Computed values

r2SCAN with a full core hole predicts that an O atom (neighbours Zn at 1.85 Å (which has 4 O), Zn at 1.96 Å (4 O), In at 2.04 Å (5 O)) in a-InGaZnO4 at a low density of 5.24 g/cm³ (defect-free, quenched sample 4, 1 eV broadening, energy scale calibrated to ZnO's measured peak) (remark: not checked against measurements; a learned potential made the glass) has a σ_peak (O K-edge absorption, 1st of 3 peaks) of 0.96 Mb, a σ_peak (O K-edge, 2nd of 3 peaks) of 0.54 Mb and an O K-edge XANES intensity at the top of peak 3 of 3 (as a cross section) of 0.48 Mb.